Calculated properties

HSE06 hybrid DFT run on NaPa3O8 in C2/m, no. 12 finished: calculated Eg (direct) = 4.84 eV
HSE06 hybrid DFT run on CaO2 in Pnma, no. 62 finished: calculated Eg (direct) = 4.81 eV, ρ = 3.13 g/cc, formation energy ΔEcp relative to the most competing phases = 139 meV per atom; vs experiment: CaO2 (I4/mmm): density = 3.23 g/cm³
r2SCAN meta-GGA run on Ba3Ti2GeO9 in Cm, no. 8 finished: electronic contribution to the dielectric constant = 5.32, lowest zone-centre optical mode frequency = 77 cm-1, maximum phonon frequency ω_max at Γ (with NAC) = 737 cm-1, average polar-mode frequency ⟨ω⟩ = 89 cm-1
r2SCAN+rVV10 run on LuTe3 in P4/nmm, no. 129 finished: volume = 30.2 Å3/atom
r2SCAN+D4 run on alpha-As2Te3 in C2/m finished: average electron effective mass = 0.19 m0; vs experiment: electron mass = 0.36 m_e (300 K)
r2SCAN meta-GGA run on Ti4MoSb in P3m1, no. 156 finished: volume = 17.1 Å3/atom
r2SCAN meta-GGA run on PdBi in P63/mmc finished: solar-weighted absorptance of a planar surface = 26 %, plasmonic figure of merit −ε′/ε″ at 633 nm = 0.99, power reflection coefficient at 633 nm = 73 %, visible light transmission (VLT) at 10 nm film thickness = 29 %
r2SCAN+rVV10 run on LaCo2B2 in I4/mmm finished: formation enthalpy = -0.44 eV atom⁻¹
r2SCAN meta-GGA run on orthorhombic LaInO3 in Pnma, no. 62 finished: static dielectric constant κ = 24.6; vs experiment: static permittivity = 39 (perovskite)
DD-r2SCANH with spin-orbit coupling run on thortveitite-type Zn2P2O7 finished: calculated band-gap energy = 7.86 eV
r2SCAN meta-GGA run on Li2MgAu3 in P-3m1 finished: calculated band-gap energy = 0.00 eV
HSE06 hybrid DFT run on Al2PBr3 in P2_1/m, no. 11 finished: calculated Eg (direct) = 3.04 eV